Calculated properties

| crystal | symmetry | system | method | remark | result |
|---|---|---|---|---|---|
| trigonal PTi₂ | P31m | S-for-P substitution (S_P) (site 2 of 2), 1 in 9 | LAK | doubtful: it includes the strain energy of another functional's geometry | substitution energy 0.52 eV |
| trigonal CNbTa | P3m1 | neutral C vacancy (V_C), 27-atom cell | PBEsol | - | density of states within about 0.4 eV of the Fermi level 0.496 states/eV per atom |
| orthorhombic AlInN₄ScY | Pmm2 | - | LDA | - | mean electronic relative permittivity 8.548; long-wavelength refractive index (mean over directions) 2.924 |
| NbMoB4 | P6/mmm | Hf substituting for Nb, 1 in 4 | vdW-DF-C09 | doubtful: it includes the strain energy of another functional's geometry | substitution energy -0.91 eV |